{"compound": "orthorhombic Tl2CdBr4", "space_group": "Pbam", "method": "r2SCAN+rVV10", "Tl-site Vzz [×10²¹ V/m²]": -6.20, "Tl quadrupolar asymmetry parameter ηQ": 0.38, "Cd-site Vzz [×10²¹ V/m²]": -4.65, "Cd quadrupolar asymmetry parameter ηQ": 0.63}
{"compound": "rhombohedral Na2AgYBr6", "space_group": "R3", "method": "r2SCAN+rVV10 shifted to the HSE06 gap", "refractive index in the long-wavelength limit": 1.84, "electronic dielectric constant": 3.38, "refractive index at a wavelength of 589 nm": 1.88, "long-wavelength Δn": 0.002, "Δn(589 nm)": 0.003, "Abbe no.": 28}
{"compound": "monoclinic Sr3Au4Zn7", "space_group": "C2/m", "method": "r²SCAN", "Fermi-level density of states [per eV per atom]": 0.38}
{"compound": "orthorhombic Ti4Ir3Zn", "space_group": "Fmmm", "method": "r²SCAN", "formation energy from the elements [eV atom⁻¹]": -0.8}
{"compound": "SrSc3(BO3)4", "space_group": "R32", "method": "HSE06", "theoretical energy band gap [eV]": 0.0}
{"compound": "tetragonal Y2Pd2Sn", "space_group": "P4/mbm", "method": "r²SCAN", "Y 4d orbital occupancy per atom": 2.0, "normalized first moment of the occupied Y 4d projected density of states about EF [eV]": -2.57, "Pd 4d orbital occupancy per atom": 9.3, "normalized first moment of the occupied Pd 4d projected density of states about EF [eV]": -3.49, "Sn 5s orbital occupancy per atom": 1.4, "normalized first moment of the occupied Sn 5s projected density of states about EF [eV]": -7.59}
{"compound": "Rb2GdTmS4", "space_group": "P-3m1", "method": "HSE06", "remark": "4f levels left out", "theoretical direct gap Eg^dir [eV]": 3.25}
{"compound": "monoclinic FeInVF6", "space_group": "C2", "method": "r2SCAN+U", "V 3d orbital occupancy per atom": 2.9, "normalized first moment of the occupied V 3d projected density of states about the VBM [eV]": -2.63, "F 2p orbital occupancy per atom": 5.6, "normalized first moment of the occupied F 2p projected density of states about the VBM [eV]": -5.23}
{"compound": "tetragonal LaMg4Ni2", "space_group": "P42/mnm", "method": "r²SCAN", "ε2^inter(0.5 eV)": 110, "ε2^inter(0.75 eV)": 68, "ε2^inter(1 eV)": 49, "ε2^inter(1.25 eV)": 32, "ε2^inter(1.5 eV)": 24, "ε2^inter(2 eV)": 16}
{"compound": "orthorhombic MgC2O4·2H2O", "method": "r2SCAN+rVV10", "a-axis electron effective mass [m₀]": 3.1, "me* along c [m₀]": 4.9, "electron effective mass along the b axis [m₀]": 18}
{"compound": "orthorhombic SrCu3", "space_group": "Pmmn", "method": "r²SCAN", "volume per atom [Å^3/atom]": 20}
{"compound": "monoclinic RbKAsH", "space_group": "Cm", "method": "r2SCAN+rVV10", "Rb-site Vzz [×10²¹ V/m²]": 1.12, "Rb quadrupolar asymmetry parameter ηQ": 0.46, "abs(CQ) for Rb [MHz]": 3.61, "highest-frequency Rb NQR line [MHz]": 1.87, "K-site Vzz [×10²¹ V/m²]": 1.38, "K quadrupolar asymmetry parameter ηQ": 0.19}